Simulation summary

Within PBE0-D3(BJ)/SMD//B3LYP-D4 with no outer waters and a literature proton hydration energy, the aqueous [TiCl₃(H₂O)₃]⁺/[TiCl₃(H₂O)₃] redox couple (remark: the same calculation in ωB97M-V/SMD missed its lab check; the method's mean absolute error on like measurements is 0.38 V) is found to have a standard-state reduction potential referenced to SHE of 0.80 V. Within ωB97M-V/SMD//B3LYP-D4 with 12 explicit outer waters, the one-electron reduction of [VOF₂(H₂O)₃] to [VF₂(OH)(H₂O)₃] in water with uptake of one H⁺ (remark: the method's mean absolute error on like measurements is 0.19 V) is found to have a standard-state reduction potential referenced to SHE of 0.67 V.